DFT results

Formula & Symmetry & System & Functional & Remark & Result \\
\hline
gas-phase ion-pair formation e⁻ + Te(OH)(OMe) → Te(OH)⁻ + OCH3⁺ (rearranged) + e⁻ & - & - & CCSD(T)//ωB97X-D3(BJ) & not checked against measurements & E$_{th}$ (thermochemical, 0 K) 7.78 eV \\
bare Si(100), with buckled dimers (p(2×2)) & - & N atom (bonded to 3 C, and to Si of the surface) of intact adsorbed NMe3, coverage 0.85 per nm² & r2SCAN on r2SCAN+rVV10 geometries & - & ground-state Bader charge of N -1.32 e; Bader charge on N in the core-hole state, including the charge of the hole -1.24 e; increase in the adsorbate's Bader electron population with the core hole (an overestimate of the charge transfer) 0.23 \\
B–Au pair (neutral atoms, isolated) & - & lowest state found, E(AB) − E(A) − E(B) & scalar-relativistic MP2 & not checked against measurements & pair interaction energy at an interatomic distance of 0.5 Å 632.2 eV; pair interaction energy at an interatomic distance of 0.6 Å 361.6 eV; pair interaction energy at an interatomic distance of 0.7 Å 211.5 eV; pair interaction energy at an interatomic distance of 0.8 Å 122.7 eV; pair interaction energy at an interatomic distance of 0.9 Å 71.57 eV; pair interaction energy at an interatomic distance of 1 Å 41.61 eV \\
free-standing (101) slab of tetragonal (P42/nmc) HfO$_{2}$ with 5 cation layers & - & orientation given for a 3.6 × 3.6 × 5.2 Å bulk cell, each surface carrying 3 adsorbed HCl per 45 Å² & one-shot HSE06 on r2SCAN+rVV10 orbitals and geometries & this method missed its lab check; it may have no barrier to the lower form; some molecules are loosely bound and turn easily; sensitive to the arrangement of H; only metastable; the k-mesh can miss a band edge & ionization energy (IE) from the bulk VBM to the mean vacuum level of the two faces 9.22 eV \\
gaseous ZnEt(NEt2) & - & name: (diethylamido)(ethyl)zinc & ωB97X-D3(BJ) & - & centre-to-ligand Zn–C distance 1.942 Å; Zn–N separation 1.825 Å; angle between the Zn–C and Zn–N bonds 178 ° \\
bare W(110) slab & - & reaction SiMe2(C2H4CF3)(NMe2) → C7H15F3NSi* + H* (by C-H scission; SiMe2(C2H4CF3)(NMe2) = (dimethylamino)dimethyl(3,3,3-trifluoropropyl)silane), 1.13 nm² surface unit cell, gas-phase pressure of 10 Pa & transition-state theory on rev-vdW-DF2//r2SCAN+rVV10 & this method missed its lab check on sticking probabilities & activation energy of the reaction from the adsorbed state, from the local Arrhenius slope at 250 °C 0.23 eV; log10 of the rate constant from the adsorbed state in s⁻¹ at 250 °C 10.1; log10(k$_{rev}$/s⁻¹) at 250 °C 1.3; log10 of the reaction probability at 250 °C 0.0 \\
otherwise H-covered Ge(001)-2×1, with its top layer of Si & - & band of the bend of SiH bonded to Cl and two Ge (mixed with the wag of SiH2 bonded to two Ge; the lower in wavenumber of 2 such; one mode per cell) at the reacting site before the step Cl* + H* → HCl(g) (with both atoms from the first of two neighbouring top atoms that aren't dimerised (SiH-Cl and SiH-H); each site atom also has an outer H), lateral cell size 2.6 nm² & PBEsol & - & band position (harmonic approximation) 620 cm⁻¹ \\
Sr$_{3}$Ti$_{2}$O$_{7}$ in the Ruddlesden-Popper structure & - & (001) film at +2% biaxial strain, space group Fmm2, the ideal Ruddlesden-Popper cell's axes a ≤ b & r2SCAN+rVV10 & not checked against measurements; functionals give different space groups & lattice parameter a 3.968 Å; lattice parameter b 3.968 Å; unit cell parameter c 20.032 Å; V per formula unit 157.73 Å3; avg. ∠M–X–M (X = anion linking MX₆ octahedra) 175.6 ° \\
a-InGaZnO$_{4}$ (6.9 OH/nm²) & - & N atom (bonded to 2 C and Si; accepting an H bond from O) of intact adsorbed SiMe2(NMe2)2, surface coverage 0.86 nm⁻² & r2SCAN ΔSCF on r2SCAN+rVV10 geometries & not checked against measurements; one small patch, and a learned potential made the glass; the surface is metastable, as it has a lower form; a bond of the surface opens & N 1s photoemission peak shift on the binding-energy scale, taking N coordinated to 2 C and one Si in vapor-phase SiMe2(NMe2)2 as zero 0.10 eV; N 1s XPS binding energy shift due to initial-state effects, relative to N attached to 2 C and Si in bis(dimethylamino)dimethylsilane (BDMADMS) vapor 1.04 eV; N 1s ΔE$_{B}$, final-state part (ref. N bonded to 2 C and 1 Si in SiMe2(NMe2)2 gas) -0.94 eV \\
H at the (10-13)[1-210] symmetric tilt grain boundary in hcp Ru & - & interstitial, 4.5 solute atoms per nm² & r2SCAN & - & smallest distance between an hydrogen atom and any ruthenium atom 1.92 Å; H solute Bader net charge -0.20 e; grain boundary expansion relative to the clean boundary, measured along the boundary normal 0.05 Å \\
AlRu & No. 221 & stoichiometric composition & RPBE + transition-state theory with r2SCAN vibrations & the same calculation in r2SCAN missed its lab check on diffusion in compounds; uses lower magnetic states in which it wasn't relaxed; a lower path may exist & activation energy for net-transport (not tracer) diffusion of Ru at 300 °C 3.37 eV; log10 of the mass-transport (non-tracer) diffusion coefficient of Ru in cm²/s at 100 °C -47.0; log10 of the mass-transport (non-tracer) diffusion coefficient of Ru in cm²/s at 300 °C -31.1; log10 of the mass-transport (non-tracer) diffusion coefficient of Ru in cm²/s at 400 °C -26.7 \\
non-crystalline SiOₓ of composition x = 1.75 (Si$_{40}$O$_{70}$ cell) & - & one H2O molecule, transition-state structure in the ring of 7 Si and 6 O forming one cell's limiting constriction, whose centre lies 2.37 Å from the nearest atom of the undistorted network, shortest contact 1.94 Å from guest H to host O & r2SCAN+rVV10 & the glass is a bond-switching model & 7th highest harmonic frequency of the guest (host atoms fixed) 250 cm⁻¹; 8th highest harmonic frequency of the guest (host atoms fixed) 180 cm⁻¹ \\
a-SiO$_{2}$ (4.1 OH/nm²) & - & reaction O-H* + Ru(EtCp)(dmpd) → O-Ru(EtCp)* + Hdmpd (Ru(EtCp)(dmpd) = (2,4-dimethylpentadienyl)(ethylcyclopentadienyl)ruthenium) at a full inhibitor layer of butylphosphonic acid (bound by BuPO3H2 + OH* → PC4H10O3* + H2O; 3.4 per nm²), 1.45 nm² surface unit cell, gas-phase pressure of 10 Pa & transition-state theory on rev-vdW-DF2//r2SCAN+rVV10 & not checked against measurements; from a constrained structure, not a true saddle; one patch of a glass that a learned potential made; the slab has a lower form; with estimated vibrations & log10 of the rate constant from the adsorbed state in s⁻¹ at 250 °C -21.6 \\
AsH$_{3}$ on the fully Si–H terminated 4H-SiC(0001) surface & - & molecular adsorption, coverage 1.02 nm⁻² & r2SCAN+rVV10 & not checked against measurements & ΔE$_{ads}$ (negative means binding) -0.13 eV \\
w-AlN:Lu with Lu at 33.3% of cation sites & - & (0001) film, -3% biaxial strain, Al$_{32}$Lu$_{16}$N$_{48}$ SQS cell, homogeneous polarization switching via the h-BN-like structure & r2SCAN+rVV10 & this method missed its lab check; real films switch at far lower fields & E$_{c}$,int from the path's maximum slope, forward direction 43.7 MV/cm; intrinsic coercive field from the maximum slope of the switching path, backward 44.8 MV/cm \\
amorphous Si3N4 with 4.3 NH2 and 4.3 NH per nm² & - & HfI4 adsorbed on a full inhibitor layer of butanal (bound by butanal → C4H8O*; 0.9 per nm²), 1.16 nm² cell & rev-vdW-DF2//r2SCAN+rVV10 & not checked against measurements; one patch of a glass that a learned potential made; the slab has a lower form & molecular adsorption energy (negative if bound) -1.49 eV \\
SiHCl$_{3}$(ads) → SiCl$_{3}$(ads) + H(ads) on hexagonal MoSi$_{2}$(10$\bar{1}$1) (Si termination) & - & - & harmonic transition-state theory on r2SCAN+rVV10//rev-vdW-DF2 & the same calculation in rev-vdW-DF2 missed its lab check on barriers; DFT didn't follow the whole path & log10(k$_{f}$/s⁻¹) at 200 °C 9.0; log10(k$_{f}$/s⁻¹) at 300 °C 9.5; log10(k$_{f}$/s⁻¹) at 400 °C 9.9; log₁₀(k_−1/s⁻¹), reverse step, per site with θ = 1 for each reacting adsorbate, T = 300 °C 3.5; log10 of the reactive sticking coefficient at 300 °C -3.1 \\
uncovered, distorted (100) face of TaN in its cubic phase & - & surface Ta atom (bonded to 5 N, and to C of the adsorbate; 0.6 Å below the adsorbate-free surface's top heavy atom) beside intact adsorbed pyridine, surface coverage 0.65 nm⁻² & r2SCAN ΔSCF on r2SCAN+rVV10 geometries & its lab check passed, but had no case like this; the thin slab distorts; the surface is metastable, as it has a lower form; the slab is probably too thin, so it may be 0.4 eV off & binding energy offset of the tantalum 4f7/2 photoemission peak from the substrate's own peak -0.13 eV; initial-state Ta 4f7/2 chemical shift referenced to the substrate signal -0.19 eV; final-state (screening) contribution to the Ta 4f7/2 binding energy shift from the substrate line 0.06 eV \\
Pca21 Y:ZrO$_{2}$ (6.25% Y on the cation sublattice, 1.56% compensating V_O on the O sublattice, dopants filling adjacent (001) cation planes in sequence) & - & zero stress, Zr$_{30}$Y$_{2}$O$_{63}$ supercell, homogeneous switching with the polar and spacer layers exchanging roles & r2SCAN & the same calculation in r2SCAN+rVV10 missed its lab check; real films switch at far lower fields & E$_{c}$,int from the path's maximum slope, forward direction 5.2 MV/cm; intrinsic coercive field from the maximum slope of the switching path, backward 5.7 MV/cm \\
H-precovered InN(0001) & - & reaction GaH(g) + H* → GaH2* (insertion in a surface bond) at a surface In atom, fractional H surface coverage 0.75, slab supercell with 1.30 nm² surface area per side & r2SCAN+rVV10 & not checked against measurements & binding energy before reaction (negative if bound) -2.64 eV; overall reaction energy, from the separated reactants to the product -1.70 eV \\
N on O's site in amorphous In-Ga-Zn oxide (In:Ga:Zn = 1:4:1) & - & at an O site originally bonded to Ga at 1.82 Å, Ga at 1.83 Å, Zn at 2.02 Å & HSE06 (relaxed in HSE06) & a learned potential made the glass; not checked against measurements, and a related check on crystals missed; one site in one model; includes a lasting rearrangement of the glass & effective Hubbard correlation energy U of the defect 0.71 eV \\
aqueous cleavage of the Sn-O bond of Sn(OH)3-OSn(OH)2CH3 (a cluster model of a tin-oxo resist) by water & - & hydrolysis in pure water, 3 additional explicit water molecules & ωB97M-V/SMD//B3LYP-D4 & this method missed its lab check; the change with temperature is unreliable; the metal has fewer neighbors than in many solids, so may react far more easily than its film; the metal may hold too few waters; ωB97M-V's barriers on metals are below measured ones; forms with a further bridge, which can be much lower, were left out & Gibbs free energy barrier at 80 °C (largest rise from the reactants or any preceding minimum) 41.6 kJ/mol; log10 k (Eyring, per bond, k in s⁻¹, 80 °C, pure water) 6.7; Gibbs free energy barrier at 160 °C (largest rise from the reactants or any preceding minimum) 43.0 kJ/mol; log10 k (Eyring, per bond, k in s⁻¹, 160 °C, pure water) 7.8 \\
clean (11$\bar{2}$0) surface of GaN & - & reaction AlCl3(g) → AlCl2* + Cl* (dissociative adsorption; AlCl2 goes to the N atom and Cl to the Ga atom) at two bonded surface atoms (bare Ga and bare N), periodic cell with a 1.14 nm² cross section & r2SCAN+rVV10 & this method missed its lab check on barriers & intrinsic activation energy (adsorbed state to transition state) 1.64 eV; transition state energy E$_{TS}$ referenced to the non-interacting reactants -1.87 eV; ΔE‡_rev 0.18 eV \\
surface reaction PO(ads) → O(ads) + P(ads) on Co/Si-terminated CoSi(100) & - & - & r2SCAN+rVV10//rev-vdW-DF2 & not checked against measurements; the energy of spin polarization is rev-vdW-DF2's; the slab's lower magnetic state isn't used & ΔE$_{r}$ (each adsorbed species calculated separately) -0.23 eV \\
the reaction CH3C(CH3)OH* → CH3C(CH3)O* + H* on Cu(111) & - & - & rev-vdW-DF2 & not checked against measurements & ΔE$_{r}$ (each adsorbed species calculated separately) -0.54 eV \\
C$_{96}$H$_{54}$ model of a-C:H at 36 at% H & - & one Ne atom & r2SCAN on r2SCAN+rVV10 geometries & not checked against measurements; the glass is a bond-switching model & solution energy at the most stable site (relative to the free gas, negative if bound, median of 5 cells) -0.05 eV \\
stack of HfO2/SiO2 on Si(001) (model 2) & - & interface 3, the second interface of SiO2 with HfO2 & TASK & one small model of the interface; the same calculation in HSE06 missed its lab check & ΔE$_{V}$, E$_{V}$(a-SiO$_{2}$) − E$_{V}$(a-HfO$_{2}$) -0.84 eV; conduction band offset, E$_{C}$(a-HfO$_{2}$) − E$_{C}$(a-SiO$_{2}$) -2.34 eV \\
tetragonal ZrO$_{2}$:Gd,Ta (P42/nmc, 12.5% Gd and 12.5% Ta relative to all cations) & - & relaxed lattice parameters and positions (zero stress), one Zr$_{24}$Gd$_{4}$Ta$_{4}$O$_{64}$ SQS, no configurational averaging & r2SCAN & not checked against measurements & shortest edge length of the pseudo-cubic unit cell 5.132 Å; intermediate pseudocubic lattice parameter 5.146 Å; length of the longest pseudocubic cell edge 5.230 Å \\
gas-phase dissociative ionization e⁻ + Ge(CH2tBu)Cl3 → Ge(CH2tBu)Cl2 + Cl⁺ + 2 e⁻ & - & - & PBE0-D3(BJ)//ωB97X-D3(BJ) & not checked against measurements & E$_{th}$ (thermochemical, 0 K) 16.88 eV \\
fluorinated α-Al$_{2}$O$_{3}$(0001) with 15.3 F/nm² & - & ligand transfer F* + CCl4 → Cl* + CFCl3, which hands Cl to a top Al atom (originally bonded to 3 O and 3 F), lateral cell area of 1.37 nm² & transition-state theory on rev-vdW-DF2//r2SCAN+rVV10 & r2SCAN+rVV10 missed its lab check on barriers; a lower path may exist; a surface atom is also pulled from its site; the products lie above the transition state & log10 of the rate per vacant site in s⁻¹ for barrier crossing from the gas phase, 1 Torr and 150 °C -24.8; log10 of the rate per vacant site in s⁻¹ for barrier crossing from the gas phase, 1 Torr and 250 °C -19.4; log10 of the rate per vacant site in s⁻¹ for barrier crossing from the gas phase, 1 Torr and 350 °C -15.7; log10 k (k in s⁻¹) at 150 °C, starting from the adsorbed state -16.5; log10 k (k in s⁻¹) at 250 °C, starting from the adsorbed state -10.7; log10 k (k in s⁻¹) at 350 °C, starting from the adsorbed state -6.8 \\
Σ3 (110) twist grain boundary in fluorite CoSi2 & - & - & r2SCAN & may include another fault beside the boundary; a lower structure may exist & r$_{void}$,max (void center to nearest nucleus) 2.31 Å \\
P21/c ZrO$_{2}$ with 6.25% of the cations replaced by La, charge-balanced by O vacancies at 1.56% site concentration & - & epitaxial constraint: polar phase (111), biaxial strain +3%, orientation of lowest energy for this phase, 1 SQS, Zr$_{30}$La$_{2}$O$_{63}$ & r2SCAN+rVV10 & - & Born effective charge Z* of La (average) 4.34 e; Born effective charge Z* of Zr (average) 5.29 e; Born effective charge Z* of O (average) -2.66 e \\